Formula  Symmetry  Case  Theory  Remark  Result
Al(N(CH₃)₂)* dissociating to Al* + N(CH₃)₂* on Al₃Sc(111) terminated by both Al and Sc  -  -  rev-vdW-DF2  -  Al-N distance in the transition state (breaking bond) 2.82 Å; magnitude of the transition state's imaginary frequency (rigid slab) 123 cm-1; net Bader charge on the adsorbate in the transition state -0.37 e; zero-point correction to the forward barrier -0.04 eV
unsupported 6-cation-layer slab model of the (0001) surface of α-Ga₂O₃ (corundum, R3̄c)  -  2 adsorbed H₂O per face per 22 Å² surface unit cell, indices based on a 5.0 × 5.0 × 13.4 Å unit cell  one-shot HSE06 on r2SCAN+rVV10 orbitals and geometries  not checked against measurements; some molecules are loosely bound and turn easily; sensitive to the arrangement of H  change in ionisation energy from the bare film (from the bulk band edge, mean of both faces) 0.17 eV
the reaction Ta(C2H5)F4* → TaF4* + C2H5* on Al-terminated Al3Ta(110)  -  -  r2SCAN+rVV10//rev-vdW-DF2  this method puts whole depositions too far uphill  reaction energy (each species adsorbed separately) 0.11 eV
isolated neutral Br–Y atom pair  -  lowest electronic state found, head-on collision, vs. center-of-mass energy  scalar-relativistic PBE0  not checked against measurements  distance of closest approach (at 1000 eV) 0.625 Å; distance of closest approach (at 3000 eV) 0.4455 Å
Cu at a Σ = 13 (510)[001] symmetric tilt GB in body-centred cubic Mo  -  A = 0.76 nm² per solute  r2SCAN  not checked against measurements  free-surface segregation energy from a substitutional site in bulk Mo (negative if bound) (solute at its most stable site on either fracture surface) -1.85 eV
non-crystalline In-Ga oxide of metal composition In:Ga = 1:5  -  O atom (bonded to 1 In and 2 Ga at 1.86 to 2.05 Å), quenched structure 1, no defects  r2SCAN  such values missed their lab check; a learned potential made the glass  quadrupole coupling C_Q of ¹⁷O 5.57 MHz; field-gradient asymmetry η 0.28
α-beryllia  -  Zn(Be) defect, Δμi = 0 for all elements, relative to the elemental phases  rev-vdW-DF2 with HSE06 band edges  not converged with the cell's size; not checked against measurements  formation energy with Fermi level in mid gap 4.00 eV; most stable charge with Fermi level in mid gap 0.00 e
gaseous Ge(SiMe3)Cl3⁺  -  doublet, cation of: trichloro(trimethylsilyl)germane  ωB97X-D3(BJ)  -  Hirshfeld charge on the Ge atom 0.43 e; Hirshfeld charge on the trimethylsilyl ligand 0.59 e; Hirshfeld charge on each Cl atom -0.01 e; Hirshfeld spin population on the Ge atom 0.30; Hirshfeld spin population on the trimethylsilyl ligand 0.36; Hirshfeld spin population on each Cl atom 0.11
ordered Hf₀.₅Zr₀.₅O₂  Pc  Fe(Hf) defect, polar orthorhombic phase, Hf and Zr in alternate (001) planes, charge -1, spin 5/2, about C1 symmetry, nucleus: O with 1 Fe at 1.97 Å, 1 Hf at 2.14 Å and 1 Zr at 2.14 Å, 1.97 Å from the atom with the most spin  PBEsol on HSE06 geometries  -  isotropic ¹⁷O hyperfine coupling a -10.9 MHz; axial ¹⁷O hyperfine coupling b (A∥ = a + 2b) -1.77 MHz; quadrupole coupling eQVzz/h of ¹⁷O 1.76 MHz; net spin on the atom (in its Voronoi cell) 0.185 electrons
the reaction SiI2OH* → SiIOH* + I* on Si-terminated tetragonal WSi2(112)  -  -  harmonic transition-state theory on r2SCAN+rVV10//rev-vdW-DF2  the same calculation in rev-vdW-DF2 missed its lab check on barriers; the saddle has no imaginary mode on a rigid slab  log10 of the forward rate constant in s⁻¹ (200 °C) 12.0; log10 of the forward rate constant in s⁻¹ (300 °C) 12.0; log10 of the forward rate constant in s⁻¹ (400 °C) 12.1; log10 of the backward rate constant in s⁻¹ (300 °C, per site at unit coverages) 8.8
initially unpassivated RuAl(110) with oxygen adsorbed to an areal density of 16.0 atoms/nm²  -  removal of one surface atom as Ru(g), cell area 1.00 nm²  RPBE//r2SCAN+rVV10  not checked against measurements; a rebuilt layer, which a real surface needn't reach; an upper bound; r2SCAN+rVV10's magnetism here may be an artefact  removal energy (at the easiest site found, with any ligands taken from the surface) 5.23 eV
otherwise clean silicon (001)-(2×1) surface whose top atomic layer is germanium  -  reaction C(CH3)3* → H* + CH2C(CH3)2(g) (β-hydride elimination; the group's β H atom goes to a surface Ge atom that is two bonds from its site) at the two atoms of one dimer (Ge-C(CH3)3 and Ge-H), surface supercell of 2.36 nm²  RPBE//r2SCAN+rVV10  not checked against measurements; a state with two lone dangling bonds may have a lower, spin-polarized form  reaction energy (to the adsorbed products, before desorption) 0.89 eV
bare (100) face of TiN  -  reaction EtOH → OEt* + H* (by O-H scission, with the H going to the surface's N; EtOH = ethanol), supercell area of 1.16 nm²  rev-vdW-DF2//r2SCAN+rVV10  not checked against measurements  reaction energy (from the separated reactants to the adsorbed products) -0.66 eV
4H-silicon carbide  -  N(C)–Fᵢ center, 4H polytype, charge +1, spin 1/2, on the quasi-cubic site of C, about Cs symmetry, nucleus: C with 4 Si at 1.87 to 1.91 Å, 2.55 Å from the atom with the most spin, mean of 2 alike  PBEsol on HSE06 geometries  this charge is never the stable one  isotropic ¹³C hyperfine coupling a 19.2 MHz; axial ¹³C hyperfine coupling b (A∥ = a + 2b) 8.23 MHz; net spin on the atom (in its Voronoi cell) 0.076 electrons
GeClI₃ → GeI₃ + Cl (gas phase)  -  -  CCSD(T)//ωB97X-D3(BJ)  not checked against measurements  bond dissociation energy at 0 K 3.51 eV
aqueous Si-O bond rupture in the SiF₃-OSi(NH₂)₃ cluster model of Si oxynitride with HF as the etching species  -  explicit solvation by 3 further H2O, 1 mol dm⁻³ etchant, associative mechanism as an alternative to the lowest route found  r2SCAN-D4/SMD//B3LYP-D4  this method missed its lab check  Gibbs energy barrier at 25 °C (largest rise from the reactants or any minimum reached first) 36.8 kJ/mol